At the scalar-relativistic CCSD(T) level, a pair of neutral Ga and Sr atoms in vacuum (most stable electronic state found, E = 0 for the dissociated atoms) (remark: not checked against measurements) shows an energy relative to the separated atoms at R = 0.9 Å of 214.2 eV, an energy relative to the separated atoms at R = 1 Å of 139.6 eV, an energy relative to the separated atoms at R = 1.1 Å of 93.51 eV, an energy relative to the separated atoms at R = 1.2 Å of 63.57 eV, an energy relative to the separated atoms at R = 1.3 Å of 43.73 eV and an energy relative to the separated atoms at R = 1.4 Å of 30.48 eV.
According to scalar-relativistic CCSD(T), a pair of neutral P and In atoms in vacuum (most stable electronic state found, E = 0 for the dissociated atoms) (remark: not checked against measurements) has an energy relative to the separated atoms at R = 2 Å of -0.044 eV and an energy relative to the separated atoms at R = 2.2 Å of -1.150 eV.
According to scalar-relativistic LDA, a pair of neutral Sc and Cu atoms in vacuum (most stable electronic state found, E = 0 for the dissociated atoms) (remark: not checked against measurements) has an energy relative to the separated atoms at R = 1.1 Å of 42.48 eV, an energy relative to the separated atoms at R = 1.2 Å of 25.46 eV, an energy relative to the separated atoms at R = 1.3 Å of 14.93 eV, an energy relative to the separated atoms at R = 1.4 Å of 8.486 eV, an energy relative to the separated atoms at R = 1.5 Å of 4.529 eV and an energy relative to the separated atoms at R = 1.6 Å of 2.047 eV.
At the scalar-relativistic LDA level, an isolated pair of neutral Zn and Mo atoms (lowest electronic state found, relative to the separate atoms) (remark: not checked against measurements) shows an energy relative to the separated atoms at R = 1.3 Å of 34.79 eV, an energy relative to the separated atoms at R = 1.4 Å of 22.75 eV, an energy relative to the separated atoms at R = 1.5 Å of 15.04 eV, an energy relative to the separated atoms at R = 1.6 Å of 9.828 eV, an energy relative to the separated atoms at R = 1.8 Å of 4.021 eV and an energy relative to the separated atoms at R = 2 Å of 1.259 eV.
According to scalar-relativistic MP2, a pair of neutral Mn and I atoms in vacuum (most stable electronic state found, E = 0 for the dissociated atoms) (remark: not checked against measurements) has an energy relative to the separated atoms at R = 0.5 Å of 2071.6 eV, an energy relative to the separated atoms at R = 0.6 Å of 1117.5 eV, an energy relative to the separated atoms at R = 0.7 Å of 655.4 eV, an energy relative to the separated atoms at R = 0.8 Å of 409.6 eV, an energy relative to the separated atoms at R = 0.9 Å of 265.2 eV and an energy relative to the separated atoms at R = 1 Å of 173.0 eV.
According to scalar-relativistic ωB97M-V, a pair of neutral Zr and La atoms in vacuum (most stable electronic state found, E = 0 for the dissociated atoms) (remark: not checked against measurements) has an energy relative to the separated atoms at R = 2.4 Å of -2.323 eV.
At the scalar-relativistic CCSD(T) level, an isolated pair of neutral Ru and Ba atoms (lowest electronic state found, relative to the separate atoms) (remark: not checked against measurements) shows an energy relative to the separated atoms at R = 0.9 Å of 426.1 eV, an energy relative to the separated atoms at R = 1 Å of 268.4 eV, an energy relative to the separated atoms at R = 1.1 Å of 167.8 eV, an energy relative to the separated atoms at R = 1.2 Å of 104.3 eV, an energy relative to the separated atoms at R = 1.3 Å of 64.33 eV and an energy relative to the separated atoms at R = 1.4 Å of 39.04 eV.
According to scalar-relativistic Hartree-Fock, a pair of neutral Te and Bi atoms in vacuum (most stable electronic state found, E = 0 for the dissociated atoms) (remark: not checked against measurements) has an energy relative to the separated atoms at R = 0.4 Å of 9224.7 eV, an energy relative to the separated atoms at R = 0.45 Å of 6503.0 eV, an energy relative to the separated atoms at R = 0.5 Å of 4747.6 eV, an energy relative to the separated atoms at R = 0.6 Å of 2691.3 eV, an energy relative to the separated atoms at R = 0.7 Å of 1580.3 eV and an energy relative to the separated atoms at R = 0.8 Å of 972.0 eV.